DFT results

According to ωB97X-D3(BJ), gaseous HfI(NMe2)2 (name: bis(dimethylamido)iodohafnium) has a zero-point energy of 4.469 eV.
At the optB88-vdW//rev-vdW-DF2 level, Al(C$_{2}$H$_{5}$)F_ad → Al(C$_{2}$H$_{5}$)_ad + F_ad on Al-terminated γ-TiAl (110) (remark: this method puts whole depositions too far uphill) shows an energy change of the surface reaction, each species adsorbed on its own of 0.33 eV.
At the r2SCAN-D4//ωB97X-D3(BJ) level, the gas-phase dissociation AsCl2(NHMe) → AsCl2 + NHMe (remark: not checked against measurements) shows a dissociation energy at 0 K of 2.57 eV.
According to r2SCAN on r2SCAN+rVV10 geometries, a surface Hf atom (bonded to 6 O, and to O of the adsorbate; 3.2 Å below the adsorbate-free surface's top heavy atom) beside intact adsorbed AlMe2(OiPr) on am-HfO$_{2}$ with a surface OH concentration of 6.7 per nm² (adsorption density 0.84 nm⁻²) (remark: one small patch, and a learned potential made the glass) has a ground-state q$_{Bader}$(Hf) of 2.65 e and a Bader charge of Hf with the core hole (hole charge included) of 2.79 e.
According to r2SCAN+rVV10, the removal of one surface atom as TiF4(g) on TiN(111), with a full layer of O in the places of the next N, after adsorbing 9.7 F per nm² (0.93 nm² cell) (remark: not checked against measurements; a rebuilt layer, which a real surface needn't reach; an upper bound) has an energy required for removal at the least strongly held site found, any ligands being taken from the surface of 2.52 eV.
According to a collision-limit estimate on CCSD(T)//PBE0-D3(BJ), the gas-phase reaction Ir(allyl)(CO)3 → Ir(CO)3 + allyl (remark: not checked against measurements; the program warned about an electronic state) has a log10 k$_{∞}$ (s⁻¹), upper bound, 200 °C of -10.4, a log10 k$_{∞}$ (s⁻¹), upper bound, 300 °C of -5.1 and a log10 k$_{∞}$ (s⁻¹), upper bound, 400 °C of -1.3.
According to scalar-relativistic PBE0, a single gas-phase pair of neutral Cu and Ga atoms (lowest-lying state found, unrestricted orbitals) (remark: unlike r2SCAN's) has a net number of unpaired spins at a separation of 0.45 Å of 0.00.
At the r2SCAN+rVV10 level, polar o-HfO$_{2}$ with 3.12% of the cations replaced by Ca and 1.56% of the O sites left vacant as compensation ((111) film, -3% biaxial strain, Hf$_{31}$CaO$_{63}$ SQS cell, single domain, axis 1 = long axis, axis 3 ∥ P (fluorite reference)) (remark: not checked against measurements) shows an elastic constant C$_{11}$ of 455 GPa, an elastic constant C$_{22}$ of 419 GPa, an elastic constant C$_{33}$ of 395 GPa, an elastic constant C$_{23}$ of 141 GPa, an elastic constant C$_{13}$ of 151 GPa and an elastic constant C$_{12}$ of 192 GPa.